Calculated properties

PBEsol on HSE06 geometries run on bixbyite indium oxide, N_O-Zn_In complex, charge +2, spin 1, on the In site with 6 O at a mean 2.19 Å, about C1 symmetry, nucleus: In with 5 O at 2.09 to 2.19 Å, 3.4 Å from the atom with the most spin finished: quadrupole coupling eQVzz/h of ¹¹⁵In = 291 MHz, net spin on the atom (in its Voronoi cell) = 0.010 electrons